Simulation summary

compound & case & theory & remark & enthalpy at 298 K relative to the separated reactants [kJ/mol] \\
\hline
the reactant complex of the gas-phase insertion MoO2F2 + SiCl2 → MoO2(SiCl2F)F & singlet & PW6B95-D3(BJ)//ωB97X-D3(BJ) & not checked against measurements & -54.2 \\
product complex of the gas-phase reaction Si(CH3)3(OCH3) + Si(OH)2(OSiH3)2 → Si(CH3)3(OSi(OH)(OSiH3)2) + CH3OH & singlet; second reactant: a molecular model of a geminal silanol; surface modeled: silica & PBE0-D3(BJ)//ωB97X-D3(BJ) & not checked against measurements & -60.8 \\
product complex of the gas-phase reaction Hf(CH3O)(MeCp)2(CH3) + C6H5OH → Hf(OC6H5)(MeCp)2(CH3) + CH3OH & singlet; second reactant: a molecular model of a phenolic hydroxyl; surface modeled: an oxidised carbon mask, or a resist & PW6B95-D3(BJ)//ωB97X-D3(BJ) & not checked against measurements & -42.7 \\
reactant complex of the gas-phase reaction Mo(cyclo[CH2CHCHCHCHCHCH])(CO)2 + Si(OH)2(OSiH3)2 → MoH(cyclo[CH2CHCHCHCHCHCH])(OSi(OH)(OSiH3)2)(CO)2 & singlet; second reactant: a molecular model of a geminal silanol; surface modeled: silica & r2SCAN-D4//ωB97X-D3(BJ) & not checked against measurements & -118.0 \\